Simulation summary

tetragonal Fe4Si (I4/m), non-spin-polarized by r2SCAN -> volume 10 Å³ per atom
monoclinic Bi2CuSe3Cl (C2/m) by r²SCAN+rVV10 -> volume 26 Å³ per atom